{"formula": "amorphous InGaZnO4 quenched at 270 K/ps", "case": "Zn atom (bonded to 4 O; 3.09 Å from the defect) at an O vacancy holding two H (charge 0; as two H on metals; the missing O was bonded to 3 Zn; nearest metals Zn at 1.6 Å, Zn at 2.1 Å, Zn at 2.3 Å, Zn at 3.1 Å and In at 3.7 Å)", "xc": "LAK on r²SCAN geometries", "remark": "such values missed their lab check; a learned potential made the glass", "C_Q(⁶⁷Zn) [MHz]": 17.4}